Computed values

r2SCAN+rVV10 gives the (0001) face of calcium zinc lead arsenide CaZnPbAs2 (R3m, no. 160) an E_surf of 0.3 J/m^2.
r2SCAN+rVV10 predicts that the (114) face of lithium cadmium selenide Li2CdSe2 (P42/nmc, no. 137) has an E_surf of 0.5 J/m^2.
r2SCAN+rVV10 predicts that a (0001)-oriented Ga2GeSiSe2 surface (R3m, no. 160) has an E_surf of 0.1 J/m^2.
r²SCAN gives the (101) face of Zr-W-Re compound Zr3WRe5 (Cmcm, no. 63) an E_surf of 3.1 J/m^2.
r2SCAN+rVV10 gives the (100) surface of AgSi2P3 (Cmc21) an E_surf of 0.9 J/m^2.
RPBE gives a (130)-oriented CrB-type NiB surface (spin polarisation off) an E_surf of 1.5 J/m^2.
r²SCAN predicts that a (001)-oriented tetragonal garnet CaGeO3 surface (alt. termination) (remark: may be polar) has an E_surf of 1.4 J/m^2.
r²SCAN gives the (001) face of lanthanum thorium germanide La5Th3Ge6 (Amm2, no. 38) (alt. termination) an E_surf of 0.9 J/m^2.
r²SCAN gives the (001) face of yttrium osmium germanide Y5Os4Ge10 (P4/mbm, no. 127) an E_surf of 1.5 J/m^2.
r²SCAN gives a (20-1)-oriented alpha-Fe6Ga5 surface an E_surf of 1.7 J/m^2.
r2SCAN+rVV10 predicts that the (10-14) face of zirconium carbide Zr2C (R-3m, no. 166) has an E_surf of 2.0 J/m^2.
r2SCAN+rVV10 gives a (100)-oriented Th4Ge3Bi surface (I4/mmm, no. 139) an E_surf of 0.9 J/m^2.